{"formula": "Ag₂CuInS₄", "sg": "Ama2, #40", "xc": "PET-OMat-S (machine-learned potential)", "transverse speed of sound in a polycrystal [km/s]": 1.525, "elastic Debye temperature [K]": 182.6}
{"formula": "Ti₃V₃MoCo", "sg": "Fmm2, #42", "xc": "MACE-MPA-0 (machine-learned potential)", "transverse speed of sound in a polycrystal [km/s]": 1.870, "elastic Debye temperature [K]": 260.4}
{"formula": "Ba₂PbBr₃I₃", "sg": "P3, #143", "xc": "PET-OMAD-S (machine-learned potential)", "transverse speed of sound in a polycrystal [km/s]": 1.463, "elastic Debye temperature [K]": 150.4}
{"formula": "NbGe", "sg": "Immm", "xc": "r2SCAN meta-GGA", "transverse speed of sound in a polycrystal [km/s]": 3.125, "elastic Debye temperature [K]": 398.8}